We ran r2SCAN+rVV10 on B0.27C0.29N0.23H0.21 glass (ρ = 2.396 g/cm³) (remark: a learned potential made the glass) and found that its Young's modulus (Y) is 247 GPa, its mean coordination number is 3.38, its average bond distance is 1.492 Å, its ΔE_form is -0.244 eV per atom and its pressure (−Tr(σ)/3) is 9.8 GPa.
When B30C35N20Si15 glass (ρ = 2.586 g/cm³) is calculated with r2SCAN+rVV10 (remark: a learned potential made the glass), the Young's modulus (Y) is 261 GPa, the mean coordination number is 3.50, the average bond distance is 1.644 Å, the ΔE_form is -0.124 eV per atom and the pressure (−Tr(σ)/3) is 0.18 GPa.
We ran r2SCAN+rVV10 on B0.55N0.35H0.1 glass (ρ = 2.595 g/cm³) (remark: a learned potential made the glass) and found that its Young's modulus (Y) is 366 GPa, its mean coordination number is 3.93, its average bond distance is 1.592 Å, its ΔE_form is -0.587 eV per atom and its pressure (−Tr(σ)/3) is 5.0 GPa.
When Si0.15B0.17N0.38H0.3 glass (ρ = 2.367 g/cm³) is calculated with r2SCAN+rVV10 (remark: a learned potential made the glass), the Young's modulus (Y) is 151 GPa, the average bond distance is 1.613 Å, the ΔE_form is -0.716 eV per atom and the pressure (−Tr(σ)/3) is 4.7 GPa.
We ran r2SCAN+rVV10 on amorphous C90B5N5 at 3.233 g/cm³ (remark: a learned potential made the glass) and found that its Young's modulus (Y) is 789 GPa, its mean coordination number is 3.80, its average bond distance is 1.530 Å, its ΔE_form is 0.519 eV per atom and its pressure (−Tr(σ)/3) is 13 GPa.
When B15C80Si5 glass (ρ = 2.995 g/cm³) is calculated with r2SCAN+rVV10 (remark: a learned potential made the glass), the Young's modulus (Y) is 535 GPa, the mean coordination number is 3.85, the average bond distance is 1.600 Å, the ΔE_form is 0.540 eV per atom and the pressure (−Tr(σ)/3) is 6.1 GPa.
We ran r2SCAN+rVV10 on amorphous H40N30B20Si10 at 2.261 g/cm³ (remark: a learned potential made the glass) and found that its Young's modulus (Y) is 146 GPa, its average bond distance is 1.600 Å, its ΔE_form is -0.552 eV per atom and its pressure (−Tr(σ)/3) is 9.2 GPa.
When C0.7H0.3 glass (ρ = 2.425 g/cm³) is calculated with r2SCAN+rVV10 (remark: a learned potential made the glass), the Young's modulus (Y) is 358 GPa, the mean coordination number is 3.50, the average bond distance is 1.492 Å, the ΔE_form is 0.307 eV per atom and the pressure (−Tr(σ)/3) is 15 GPa.
We ran r2SCAN+rVV10 on B0.22C0.73H0.05 glass (ρ = 2.493 g/cm³) (remark: a learned potential made the glass) and found that its Young's modulus (Y) is 343 GPa, its mean coordination number is 3.48, its average bond distance is 1.529 Å, its ΔE_form is 0.459 eV per atom and its pressure (−Tr(σ)/3) is 3.7 GPa.
We ran r2SCAN+rVV10 on Si0.3B0.42C0.21H0.07 glass (ρ = 2.500 g/cm³) (remark: a learned potential made the glass) and found that its Young's modulus (Y) is 231 GPa, its average bond distance is 1.887 Å, its ΔE_form is 0.265 eV per atom and its pressure (−Tr(σ)/3) is -1.6 GPa.
We ran r2SCAN+rVV10 on C69Si31 glass (ρ = 2.896 g/cm³) (remark: a learned potential made the glass) and found that its Young's modulus (Y) is 314 GPa, its average bond distance is 1.762 Å, its ΔE_form is 0.475 eV per atom and its pressure (−Tr(σ)/3) is 4.3 GPa.
When C57B43 glass (ρ = 2.719 g/cm³) is calculated with r2SCAN+rVV10 (remark: a learned potential made the glass), the Young's modulus (Y) is 425 GPa, the mean coordination number is 4.06, the average bond distance is 1.604 Å, the ΔE_form is 0.430 eV per atom and the pressure (−Tr(σ)/3) is 7.8 GPa.
We ran r2SCAN+rVV10 on amorphous C95B5 at 2.987 g/cm³ (remark: a learned potential made the glass) and found that its Young's modulus (Y) is 648 GPa, its mean coordination number is 3.65, its average bond distance is 1.526 Å, its ΔE_form is 0.566 eV per atom and its pressure (−Tr(σ)/3) is 7.8 GPa.
We ran r2SCAN+rVV10 on amorphous C72B28 at 2.901 g/cm³ (remark: a learned potential made the glass) and found that its Young's modulus (Y) is 515 GPa, its mean coordination number is 3.92, its average bond distance is 1.580 Å, its ΔE_form is 0.498 eV per atom and its pressure (−Tr(σ)/3) is 9.9 GPa.
We ran r2SCAN+rVV10 on Si0.16B0.18N0.36H0.3 glass (ρ = 2.051 g/cm³) (remark: a learned potential made the glass) and found that its Young's modulus (Y) is 94.6 GPa, its average bond distance is 1.606 Å, its ΔE_form is -0.710 eV per atom and its pressure (−Tr(σ)/3) is 1.2 GPa.
We ran r2SCAN+rVV10 on B0.45N0.4H0.15 glass (ρ = 2.668 g/cm³) (remark: a learned potential made the glass) and found that its Young's modulus (Y) is 351 GPa, its mean coordination number is 3.66, its average bond distance is 1.539 Å, its ΔE_form is -0.718 eV per atom and its pressure (−Tr(σ)/3) is 6.4 GPa.
We ran r2SCAN+rVV10 on C0.7H0.2Si0.1 glass (ρ = 2.401 g/cm³) (remark: a learned potential made the glass) and found that its Young's modulus (Y) is 230 GPa, its mean coordination number is 3.45, its average bond distance is 1.599 Å, its ΔE_form is 0.360 eV per atom and its pressure (−Tr(σ)/3) is 7.3 GPa.
When C88B12 glass (ρ = 3.311 g/cm³) is calculated with r2SCAN+rVV10 (remark: a learned potential made the glass), the Young's modulus (Y) is 821 GPa, the mean coordination number is 3.98, the average bond distance is 1.543 Å, the ΔE_form is 0.567 eV per atom and the pressure (−Tr(σ)/3) is 23 GPa.
We ran r2SCAN+rVV10 on amorphous B59N41 at 2.335 g/cm³ (remark: a learned potential made the glass) and found that its Young's modulus (Y) is 247 GPa, its mean coordination number is 3.42, its average bond distance is 1.535 Å, its ΔE_form is -0.687 eV per atom and its pressure (−Tr(σ)/3) is 1.1 GPa.
When Si0.16B0.18N0.18H0.48 glass (ρ = 2.170 g/cm³) is calculated with r2SCAN+rVV10 (remark: a learned potential made the glass), the Young's modulus (Y) is 130 GPa, the average bond distance is 1.714 Å, the ΔE_form is -0.256 eV per atom and the pressure (−Tr(σ)/3) is 12 GPa.
When B0.57N0.38H0.05 glass (ρ = 3.420 g/cm³) is calculated with r2SCAN+rVV10 (remark: a learned potential made the glass), the Young's modulus (Y) is 721 GPa, the mean coordination number is 4.28, the average bond distance is 1.571 Å, the ΔE_form is -0.450 eV per atom and the pressure (−Tr(σ)/3) is 46 GPa.
We ran r2SCAN+rVV10 on Si0.35C0.57H0.08 glass (ρ = 2.580 g/cm³) (remark: a learned potential made the glass) and found that its Young's modulus (Y) is 241 GPa, its average bond distance is 1.839 Å, its ΔE_form is 0.327 eV per atom and its pressure (−Tr(σ)/3) is -4.9 GPa.
We ran r2SCAN+rVV10 on B30C35N24Si11 glass (ρ = 2.765 g/cm³) (remark: a learned potential made the glass) and found that its Young's modulus (Y) is 312 GPa, its mean coordination number is 3.48, its average bond distance is 1.595 Å, its ΔE_form is -0.181 eV per atom and its pressure (−Tr(σ)/3) is 5.0 GPa.